Calculated properties

Compound & Symmetry & System & Theory & ΔEf [eV/atom] \\
\hline
InHfSbS₅ & P2₁/m & - & r2SCAN+rVV10 & -1.0 \\
Pt₂TiGe & Fm3̄m & - & r2SCAN & -0.6 \\
GeSbSe₄ & P1̄ & - & r2SCAN+rVV10 & -0.2 \\
VMoO₅ & Pmn2₁ & - & r2SCAN+rVV10 & -2.3 \\
VPdCuP₂ & C2/m & - & r2SCAN+rVV10 & -0.5 \\
Sr4SnO5 & P-1 & - & r2SCAN & -2.6 \\
SnGeC & P1̄ & - & r2SCAN & 0.0 \\
La2CuScS5 & Pnma & no spin & r2SCAN+rVV10 & -2.1 \\